First-principles data

| compound | case | functional | remark | binding energy Eb of the arsenic 3d5/2 level with respect to the vacuum level of the surface without adsorbates (calibrated to one measured line) [eV] |
|---|---|---|---|---|
| bare (0001) β-Si3N4 | As atom (in AsH; bonded to H, and to N and Si of the surface) of reacted AsH3 (split into AsH (on N and Si), H (on Si) and H (on N)), surface coverage 0.67 nm⁻² | PBEsol ΔSCF on r²SCAN+rVV10 geometries | its lab check passed, but had no case like this; the surface is metastable, as it has a lower form; its calibration, in a metal, may not carry over; other products may be lower | 47.71 |
| clean (110) surface of GaAs | surface As atom (bonded to 2 Ga, and to O of the adsorbate; 1.2 Å above the adsorbate-free surface's top heavy atom) beside intact adsorbed O2, surface coverage 0.74 nm⁻² | PBEsol ΔSCF on r²SCAN+rVV10 geometries | its lab check passed, but had no case like this; its calibration, in a metal, may not carry over; a bond of the surface opens | 46.49 |